Ir2CuZn in P4mm, +0.75% uniaxial strain along [100] by vdW-DF2 => volume 15.2 Å³ per atom
Zr2AuAg in P4mm by DFT (PBEsol) => volume 19.3 Å³ per atom
Sn4Ge7C in P3m1 by hybrid DFT (HSE06) => volume 24.8 Å³ per atom
XA-type Fe2CoSi, (001)-plane biaxial strain: +1.5% by HISS (remark: doubtful) => volume 12.0 Å³ per atom
VRuGe in P-6m2 by DFT (r2SCAN) => volume 14.0 Å³ per atom
BaRh3B2 in P6/mmm, +1% biaxial strain in the (0001) plane by hybrid DFT (HSE06) => volume 14.1 Å³ per atom
CuAlSSe in I212121 by DFT (r2SCAN) => volume 19.9 Å³ per atom
SrZn2F6 in C2/m, (001)-plane biaxial strain: +1.2% by DFT (PBEsol) => volume 14.8 Å³ per atom